Relaxed structures from a DFT study of CoCp(CO)2 adsorbed on a free monolayer of MoS2

They can include metastable forms and reference structures, such as a clean host or a free molecule. Learned potentials proposed many of the starting structures, and made any amorphous part.

A slab (C7CoH5Mo16O2S32), relaxed in r2SCAN+rVV10 with the first atom held:
63
Lattice="12.6927 0 0 -6.3464 10.9922 0 0 0 24" pbc="T T F"
S 1.587 0.916 5
S 4.761 0.918 4.999
S 7.933 0.919 5
S 11.107 0.916 5
S 0 3.664 5
S 3.174 3.664 5
S 6.347 3.663 5.001
S 9.521 3.665 5.001
S -1.588 6.412 4.999
S 1.588 6.411 4.997
S 4.762 6.412 4.999
S 7.933 6.412 5.001
S -3.175 9.16 4.999
S 0.001 9.162 4.993
S 3.174 9.162 4.998
S 6.345 9.161 5.001
Mo 0 7.33 6.549
Mo 0 1.832 6.555
Mo 3.174 1.832 6.555
Mo 6.347 1.833 6.558
Mo 9.521 1.833 6.555
Mo -1.586 4.581 6.556
Mo 1.587 4.579 6.555
Mo 4.761 4.58 6.555
Mo 7.933 4.58 6.556
Mo -3.173 7.328 6.555
Mo 3.174 7.329 6.552
Mo 6.347 7.329 6.556
Mo -4.761 10.077 6.555
Mo -1.585 10.077 6.55
Mo 1.587 10.077 6.553
Mo 4.759 10.077 6.557
S 1.587 0.917 8.111
S 4.759 0.913 8.111
S 7.935 0.916 8.111
S 11.107 0.917 8.112
S 0.001 3.664 8.111
S 3.174 3.664 8.111
S 6.347 3.666 8.111
S 9.52 3.664 8.112
S -1.584 6.415 8.111
S 1.587 6.414 8.107
S 4.759 6.413 8.11
S 7.933 6.412 8.111
S -3.173 9.162 8.107
S 0.001 9.163 8.102
S 3.171 9.158 8.11
S 6.345 9.161 8.113
H 0.453 7.62 10.685
H -1.794 9.103 10.685
O 6.196 1.963 11.101
O 3.34 10.739 11.145
C 6.488 0.878 11.348
C 2.231 10.536 11.376
C 0.093 8.243 11.489
C -1.079 9.017 11.489
Co 0.581 10.264 11.764
C 0.762 8.463 12.744
C -1.143 9.716 12.746
H 1.706 8.028 13.032
H -1.92 10.407 13.035
C -0.026 9.34 13.537
H 0.206 9.689 14.53

A slab (C7CoH5Mo16O2S32), relaxed in r2SCAN+rVV10 with the first atom held:
63
Lattice="12.6927 0 0 -6.3464 10.9922 0 0 0 24" pbc="T T F"
S 1.587 0.916 5
S 4.76 0.916 5
S 7.934 0.917 4.999
S 11.107 0.914 5
S -0.001 3.662 4.997
S 3.175 3.662 4.997
S 6.348 3.664 4.998
S 9.52 3.664 4.998
S -1.587 6.412 4.995
S 1.588 6.413 4.994
S 4.762 6.413 4.995
S 7.933 6.413 4.997
S -3.174 9.162 4.999
S 0 9.163 4.997
S 3.176 9.163 4.998
S 6.346 9.161 5.002
Mo 1.587 4.579 6.549
Mo -0.001 7.329 6.549
Mo 0 1.832 6.555
Mo 3.173 1.831 6.555
Mo 6.347 1.833 6.555
Mo 9.521 1.832 6.554
Mo -1.586 4.58 6.553
Mo 4.761 4.581 6.551
Mo 7.934 4.581 6.553
Mo -3.172 7.329 6.552
Mo 3.176 7.329 6.551
Mo 6.347 7.327 6.554
Mo -4.76 10.076 6.556
Mo -1.587 10.077 6.555
Mo 1.588 10.076 6.552
Mo 4.761 10.076 6.559
S 1.586 0.916 8.112
S 4.761 0.916 8.111
S 7.935 0.916 8.11
S 11.107 0.918 8.111
S 0.001 3.666 8.109
S 3.174 3.666 8.108
S 6.347 3.667 8.11
S 9.521 3.665 8.109
S -1.585 6.413 8.107
S 1.586 6.412 8.098
S 4.758 6.411 8.107
S 7.937 6.412 8.107
S -3.173 9.159 8.11
S 0.001 9.159 8.108
S 3.172 9.158 8.111
S 6.348 9.157 8.114
H 1.375 7.887 10.665
H 2.456 5.422 10.751
O 4.874 10.23 11.128
O 6.506 6.398 11.193
C 5.49 6.882 11.431
C 4.512 9.17 11.39
C 2.474 6.161 11.537
C 1.911 7.447 11.492
Co 3.977 7.595 11.813
C 2.211 8.099 12.739
C 3.122 6.012 12.813
H 1.931 9.109 12.996
H 3.666 5.137 13.136
C 2.922 7.194 13.571
H 3.279 7.385 14.57
